Simulation summary

SiH3N(CH3)2 on the CH2CHCH2-modified CoSi2(111) slab (silicon termination, initial CH2CHCH2 surface density 6.3 per nm²), 1.12 nm² cell | optB88-vdW//rev-vdW-DF2 (remark: the same calculation in rev-vdW-DF2 missed its lab check on clean surfaces; the surface itself rearranges; the search may have missed a lower arrangement of the layer; it binds differently on the clean surface) | shift in adsorption energy vs. the clean surface (positive if weaker): 0.47 eV
SiHCl3 on Ni/Si-terminated NiSi(111) with 0.6 iPr-dad nm⁻² preadsorbed, 1.54 nm² cell, iPr-dad: 1,4-diisopropyl-1,4-diazabutadiene | RPBE//rev-vdW-DF2 (remark: the same calculation in rev-vdW-DF2 missed its lab check on clean surfaces; the clean surface's cell may differ in width) | shift in adsorption energy vs. the clean surface (positive if weaker): -0.05 eV
adsorbed HI on chd-precovered (1.9 nm⁻²) Ru(0001), 1.59 nm² cell, chd: 1,3-cyclohexadiene | rev-vdW-DF2 (remark: this method missed its lab check on clean surfaces; an adsorbed state may be short-lived; the clean surface's cell may differ in width) | shift in adsorption energy vs. the clean surface (positive if weaker): 0.07 eV
adsorbed CH3O on Ir(211) bearing 1.6 preadsorbed 1,1,1,5,5,5-hexafluoroacetylacetonate (hfac) groups per nm², 1.82 nm² cell, hfac: hexafluoroacetylacetonate | RPBE//rev-vdW-DF2 (remark: the same calculation in rev-vdW-DF2 missed its lab check on clean surfaces; the clean surface's cell may differ in width) | shift in adsorption energy vs. the clean surface (positive if weaker): -0.28 eV
MoCp(CO)2(NO) adsorbed on Mo(321) precovered with 10.8 H per nm², 1.67 nm² cell | RPBE//rev-vdW-DF2 (remark: the same calculation in rev-vdW-DF2 missed its lab check on clean surfaces; an adsorbed state may be short-lived; it may split as it lands) | shift in adsorption energy vs. the clean surface (positive if weaker): 1.87 eV
MoO2Cl2/Si-terminated Mo3Si(110) with an I precoverage of 5.9 nm⁻², 1.35 nm² cell | r2SCAN+rVV10//rev-vdW-DF2 (remark: the same calculation in rev-vdW-DF2 missed its lab check on clean surfaces; it may split as it lands; it binds differently on the clean surface) | shift in adsorption energy vs. the clean surface (positive if weaker): 2.40 eV
Co(iPr-dad)2 adsorbed on Co/Si-terminated CoSi(100) precovered with 10.2 H per nm², 1.56 nm² cell, iPr-dad: 1,4-diisopropyl-1,4-diazabutadiene | RPBE//rev-vdW-DF2 (remark: the same calculation in rev-vdW-DF2 missed its lab check on clean surfaces; it binds differently on the clean surface) | shift in adsorption energy vs. the clean surface (positive if weaker): -0.42 eV